formula & symmetry & case & functional & result \\
\hline
Ti7LaO12 & Pca21 & - & r2SCAN+U & formation energy -3.2 eV/atom \\
AuCoMn4 & P42/mmc & (001) surface & r2SCAN & surface energy 1.4 J/m2 \\
ScCu3O3 & P2/c & spin-restricted & r2SCAN & volume 12 Å³/atom \\
Ti3Mn4Al & Im-3m & - & PBEsol & volume 13 Å³/atom \\
ScRuIr5SnB & Imm2 & (010) surface & r2SCAN & surface energy 2.4 J/m2 \\
Be2Lu3Si3 & Cmcm & - & r2SCAN & largest atomic moment 0.14 μB; magnetisation 0.08 T; size of the spin polarisation at Fermi level 18 %; lead of parallel spins over the best other order 9 meV per magnetic atom \\
PtSc3C4 & Immm & - & r2SCAN & volume 12 Å³/atom \\
LiSi2N3 & Imm2 & (110) surface & r2SCAN & surface energy 2.3 J/m2 \\